DFT results

We ran r2SCAN+rVV10 on C20H18N4NiO6 (P-1) and found that its mean Bader basin volume (N) is 11.8 Å³, its mean Bader basin volume (H) is 4.7 Å³, its mean Bader basin volume (Ni) is 8.9 Å³, its mean Bader basin volume (C) is 9.7 Å³ and its mean Bader basin volume (O) is 16.2 Å³.
We ran r2SCAN on Sc2AuS (Cmcm) and found that its mean Bader basin volume (Sc) is 11.1 Å³, its mean Bader basin volume (Au) is 28.6 Å³ and its mean Bader basin volume (S) is 25.9 Å³.
We ran r2SCAN+rVV10 on K2NaIn3I6 (C2/m) and found that its electrons per atom (filled shells, K 3p) is 6.0, its band centre from the valence band top (filled shells, K 3p) is -13.53 eV, its electrons per atom (filled shells, In 5s) is 2.0, its band centre from the valence band top (filled shells, In 5s) is -2.75 eV, its electrons per atom (filled shells, In 5p) is 1.0 and its electrons per atom (filled shells, I 5p) is 5.5.
We ran r2SCAN on CrCoNi3 (P21/m) and found that its mean Bader basin volume (Cr) is 10.2 Å³, its mean Bader basin volume (Co) is 10.9 Å³ and its mean Bader basin volume (Ni) is 11.3 Å³.
We ran r2SCAN+rVV10 on C9H8CuN4O3 (P-1) and found that its electrons per atom (filled shells, N 2p) is 3.3, its band centre from the valence band top (filled shells, N 2p) is -4.91 eV, its electrons per atom (filled shells, H 1s) is 0.6 and its band centre from the valence band top (filled shells, H 1s) is -6.08 eV.
When DyOI (P4/nmm) is calculated with r2SCAN+rVV10, the mean electron effective mass is 1.70 electron masses.
We ran r2SCAN on Zr5Ga2Al (I4/mcm) and found that its plasma frequency is 2.44 eV, its rms Fermi velocity is 2.54 ×10⁵ m/s, its resistivity times mean free path is 23.8 ×10⁻¹⁶ Ω m², its lowest plasma frequency is 2.40 eV, its highest plasma frequency is 2.47 eV and its resistivity times mean free path along best axis is 23.1 ×10⁻¹⁶ Ω m².
We ran r2SCAN on TiMoN2 (P4/mmm) and found that its states at the Fermi level per eV per atom of its element (Ti 3d) is 0.61, its states at the Fermi level per eV per atom of its element (Mo 4d) is 0.96 and its states at the Fermi level per eV per atom of its element (N 2p) is 0.13.
We ran r2SCAN+rVV10 on Tl3La2PmS6 (C2/m) and found that its distance to the next valence band is 1.04 eV.
When CaLaRu2Si2 (P4mm) is calculated with r2SCAN, the states at the Fermi level per eV per atom of its element (Ca 3d) is 0.56, the states at the Fermi level per eV per atom of its element (La 5d) is 1.02, the states at the Fermi level per eV per atom of its element (La 4f) is 0.086, the states at the Fermi level per eV per atom of its element (Ru 4d) is 0.40 and the states at the Fermi level per eV per atom of its element (Si 3p) is 0.30.
We ran r2SCAN on Y2IrPt3Ge4 (P-4m2) and found that its states at Fermi level with spin-orbit coupling is 0.43 per eV per atom.
We ran r2SCAN+rVV10 on Rb3KAu6S5 (P31m) and found that its hole mass (in the ab plane) is 4.2 m_e and its hole mass (along c) is 2.1 m_e.
We ran HSE06 on Na2LiCaCl5 (Cmc21) and found that its calculated band gap is 6.44 eV.
When Cs2CrBr2Cl2 (Cmce) is calculated with r2SCAN+U+rVV10, the calculated least direct gap is 1.63 eV.
When La2AgAu6 (P-3m1) is calculated with r2SCAN, the reflectance (450 nm) is 37 %, the reflectance (550 nm) is 55 %, the reflectance (633 nm) is 63 % and the reflectance (650 nm) is 63 %.
We ran r2SCAN on Hf6Al2N (Fm-3m) and found that its mean Bader basin volume (Hf) is 18.4 Å³, its mean Bader basin volume (Al) is 22.3 Å³ and its mean Bader basin volume (N) is 11.8 Å³.
We ran r2SCAN+rVV10 on Sr3Ir2Sb4 (C2/m) and found that its resistivity times mean free path along worst axis is 114 ×10⁻¹⁶ Ω m².
We ran r2SCAN on pyrochlore Hg2Ta2O7 and found that its mean electron effective mass is 0.26 electron masses.
We ran r2SCAN on V4Cr2Mn3 (P-3m1) and found that its field gradient Vzz (Cr) is 0.14 ×10²¹ V/m², its field gradient's asymmetry (Cr) is 0.00, its quadrupole coupling size (Cr) is 0.494 MHz and its highest NQR line (Cr) is 0.247 MHz.
We ran r2SCAN+U on NiOsF6 (R-3) and found that its hole mass (in the ab plane) is 12 m_e and its hole mass (along c) is 9.4 m_e.
When HfTi6In5 (Immm) is calculated with r2SCAN, the volume is 19.4 Å³ per atom.
We ran r2SCAN+U on NaCeSnCl6 (P-31c) and found that its calculated least direct gap is 2.12 eV and its calculated band gap with spin-orbit coupling is 2.04 eV.
When Ag2MgAsSe4 (I-4) is calculated with r2SCAN+rVV10, the unscreened plasma energy of free electrons is 1.74 eV, the least unscreened plasma energy over polarisations is 0.92 eV, the lowest plasmon is 0.59 eV, the interband onset is 0.72 eV, the width of clear window above plasmon is 0.14 eV and the sunlight absorbed by an opaque piece is 73 %.
We ran r2SCAN on RbNa2B6O10Cl (P212121) and found that its formation energy is -2.53 eV per atom.